Task: estimate the one-shot HSE06 on r²SCAN+rVV10 orbitals and geometries result for a free-standing (001) film of 6 cation layers cut from polar orthorhombic (Pca21) ZrO2 (polar axis c, 1×2 cell, with 2 × (OH⁻ added on the positive face and H⁺ added on the negative face), doped with 2 Dy for Zr and 1 O vacancy per 53 Å² cell, dopants in the outermost cation layer at the polarization's positive face) (remark: the same calculation in r2SCAN+rVV10 missed its lab check; includes a lasting rearrangement of the host; the doped film is only metastable with the dopants in the middle; includes a rearrangement of a face with the dopants in the middle).
Answer: Dy segregation energy from the middle of the slab, negative values favourable -0.077 eV per Dy